Simulation summary

With HSE06, we obtain for Ru on W's site in WO3 (P21/c) a classical activation energy for non-radiative electron capture by a centre of charge 0 of 0.16 eV.
With rev-vdW-DF2, we obtain for TiCpCl adsorbed on Si/Ti-terminated Ti5Si3(0001) (remark: this method missed its lab check; the program warned about an electronic state) a formation energy referenced to solid Ti and gas-phase CH4, HCl and H2 of 1.00 eV.
Calculations on a Ga atom (bonded to 4 O; 3.47 Å from the defect) at interstitial H (charge +1; as a hydroxyl; nearest metals Ga at 2.4 Å, Zn at 2.5 Å, In at 2.6 Å, In at 2.8 Å and Zn at 3.4 Å) in amorphous In-Ga-Zn oxide (In:Ga:Zn = 1:4:1) with HSE06 on r2SCAN geometries (remark: such values missed their lab check; a learned potential made the glass) yield a ⁷¹Ga C_Q of 19.2 MHz.
Calculations on an In atom (bonded to 6 O; 2.65 Å from the defect) at interstitial H (charge -1; as a hydroxyl; nearest metals Ga at 2.2 Å, Ga at 2.3 Å, In at 2.7 Å, Ga at 3.3 Å and Ga at 3.6 Å) in a-InGaO (In:Ga = 1:5) with LAK on r2SCAN geometries (remark: such values missed their lab check, which had only other elements; a learned potential made the glass; the structure isn't a minimum in HSE06; it may ionize in a larger cell; metals trap two of the electrons, and in HSE06 such forms are almost never as stable as charge +1) yield a ¹¹⁵In quadrupolar coupling constant C_Q of 268 MHz.
With optB88-vdW on rev-vdW-DF2 geometries, we obtain for an ordered monolayer of the phosphonic acid C6H2F5O3P (R-PO(OH)2 → RPO3H* + ½ H2, R = pentafluorophenyl) on unmodified ruthenium (0001) (3.17 molecules/nm², 2 per cell) (remark: not checked against measurements) a SAM formation energy per molecule vs the unfunctionalized surface and gas-phase precursor (negative if exothermic) of -2.73 eV.
Calculations on an unsupported 0.44-nm-thick nanosheet with (10-10) faces, made of Pd2Al3 (No. 164) (atomic layers: 4, termination: Al on both faces) with PBEsol + non-self-consistent spin-orbit coupling on rescaled r2SCAN geometries yield a DOS at EF of 0.414 states/(eV atom).
With DD-r2SCAN, we obtain for the Sr_La–F_O center in hexagonal La2O3 (energetically preferred configuration in each charge state) (remark: not checked against measurements) a lowest principal value of the force dipole tensor at defect charge q = 0 (positive when it dilates the crystal) of 0.8 eV, an intermediate eigenvalue of the elastic dipole tensor in charge state 0 (positive for lattice expansion) of 3.7 eV and a highest principal component of the elastic dipole tensor, P_max (charge state 0, positive for expansion of the host) of 4.4 eV.
With PBEsol, we obtain for HfO2 + 12.5 at.% Sc (cation basis), orthorhombic Pbca, antipolar, with 3.12% of O sites empty to balance the dopant charge (in-plane lattice fixed to the polar phase's (001) plane at 0% biaxial strain, most stable orientation of this phase, one Hf28Sc4O62 special quasirandom structure) (remark: not checked against measurements) a shortest pseudocubic lattice parameter of 5.027 Å, an intermediate-length cell edge in the pseudocubic setting of 5.054 Å and a pseudocubic long-axis length of 5.202 Å.
Calculations on vacancy-assisted Rh migration in RuAl (No. 221) (substitutional on the Al site, paired with V_Al) with r2SCAN (remark: not checked against measurements; a lower, disordered structure isn't counted; an upper bound; activation energies built on it missed their lab check) yield a 3D migration barrier of 3.72 eV and a maximum saddle-point energy of the dopant-moving jumps, with the lowest dopant–vacancy pair as zero of 1.52 eV.
With r2SCAN+rVV10, we obtain for a hexagonal wurtzite Al0.67Sc0.33N(0001) slab between the Ti-terminated (111) surfaces of two TiN electrodes shorted together (8 cation planes thick, ordered alloy with zigzag chains of the rarer cation, rock-salt TiN strained to fit the film, abrupt single-domain model, with Ta in place of the metal of the electrode's first plane at its top interface, polarized away from the top interface, planes counted from the interface that the polarization points away from) (remark: not checked against measurements; the electrode is strained by up to 5.6%; an electrode reconstructed) an average Bader charge of the cations in cation plane 1 of 2.16 e, an average Bader charge of the cations in cation plane 2 of 2.23 e, an average Bader charge of the cations in cation plane 3 of 2.23 e, an average Bader charge of the cations in cation plane 4 of 2.23 e, an average Bader charge of the cations in cation plane 5 of 2.23 e and an average Bader charge of the cations in cation plane 6 of 2.23 e.
With r2SCAN+rVV10, we obtain for a vacuum-separated Hf0.5Zr0.5O2 (001) slab containing 6 cation planes and constructed from the non-centrosymmetric orthorhombic structure (space group Pca2_1) (polar axis c, Hf and Zr in alternating planes, 1×2 cell, with 2 OH⁻ on the positive face and 2 H⁺ on the negative face, doped with 2 Sm for Hf and 1 O vacancy per 53 Å² cell, dopants in the middle layers) (remark: not checked against measurements; the doped film is only metastable; includes a rearrangement of a face; sensitive to the arrangement of H; its sign can depend on which middle layer the dopants took) an E_vac offset change vs. undoped film (P+ face minus P− face) of -1.14 eV.
With rev-vdW-DF2, we obtain for the band of the free O-H stretch of hydrogen-bonded OH2 bonded to Mg (one mode per cell) at the reacting site before the step Mg-O-H* + Hf(NMe2)4 → Mg-O-Hf(NMe2)3* + HNMe2 (earlier: MgCp2 binds at O-H and loses Cp as CpH, then H2O replaces the grafted group's Cp with OH, releasing CpH) on α-cristobalite SiO2(101) with 4.9 single silanols per nm² (1.6 nm² cell) (remark: such values missed their lab check in r2SCAN+rVV10; other bonds also changed, which the equation doesn't show) a vibrational frequency in the harmonic approximation of 3709 1/cm.